Simulation summary

Compound & Space group & Theory & Result & measured \\
\hline
Sn2Ru & No. 136 & DFT (PBEsol) & density 8.013 g/cm³; mean distance to the nearest neighbour 2.587 Å; lattice constant a 6.550 Å; lattice constant c 3.271 Å; mean distance from the Sn site to its 6 nearest neighbours 3.007 Å & - \\
ZnHgSSe & No. 156 & DFT (PBE) & density 6.200 g/cm³; mean distance to the nearest neighbour 2.451 Å; lattice constant a 4.140 Å; lattice constant c 6.803 Å; mean distance from the Hg site to its 4 nearest neighbours 2.607 Å & - \\
BiLi3O4 & No. 31 & DFT (PBEsol) & density 5.122 g/cm³; mean distance to the nearest neighbour 1.960 Å; lattice constant a 6.551 Å; lattice constant b 5.658 Å; lattice constant c 5.139 Å; mean distance from the Bi site to its 4 nearest neighbours 2.017 Å & - \\
pyrochlore Lu2Ti2O7 & Fd-3m & DFT (PBEsol) & density 7.490 g/cm³; mean distance to the nearest neighbour 2.002 Å; lattice constant a 9.963 Å; mean distance from the Ti site to its 6 nearest neighbours 1.944 Å & density 7290 kg/m³, or 7.29 g/cm³, a = 10.019 Å (cubic pyrochlore) \\